RPBE on rescaled r2SCAN geometries gives an unsupported (100) film with a thickness of 1.11 nm, made of tungsten (No. 229) (7 atomic layers, 300 K, current along [001]) (remark: not checked against measurements; the relaxation wasn't fully converged; functionals differ widely on its moments) a width-normalized ballistic conductance of 13.5 G₀/nm, a ballistic Landauer conductance per cross-sectional area G/A of 0.938 ×10¹⁵ S/m², a (G_bal/A)/(G_bal/A)_bulk of 1.04 and a ratio of electrical conductivity to that of the bulk for a common constant relaxation time of 0.533.

r2SCAN+rVV10 gives a rearranged form of bare β-Ga2O3(010), after replacing 10.2 O per nm² by S (1.37 nm² cell) (remark: a rebuilt layer, which a real surface needn't reach) a shift of the vacuum level from the unmodified surface, relative to the potential deep in the slab of -0.35 eV.

r²SCAN predicts that one H atom captured by the Ir monovacancy in IrAl (No. 221) (H next to 1 Ir and 4 Al) (remark: the real crystal is probably full of vacancies, unlike this ideal one) has a d_min(H-Ir) of 1.65 angstrom, a d_min(H-Al) of 2.11 angstrom and a distance from H to the nearest ideal Ir lattice site (vacant) of 1.35 angstrom.

RPBE on rescaled r2SCAN geometries gives a freestanding nanowire (growth direction [111], diameter 1.22 nm) of iridium (No. 225) (55 atoms per repeat) (remark: not checked against measurements) an energy per atom relative to the bulk crystal at 0 K of 0.802 eV/atom and an excess energy per unit nominal surface area at 0 K of 2.70 J/m².